Within DFT (PBEsol), HfSnGe2O8 [Cmm2] (+2.4% biaxial strain in the (010) plane) is found to have a cell length a of 6.655 Å, a unit-cell parameter b of 6.492 Å, a c-axis lattice parameter of 6.271 Å, a density ρ of 6.993 g cm⁻³, a mean nearest-neighbour distance of 1.958 Å and a minimum first-shell coordination distance d_min of O of 1.915 Å.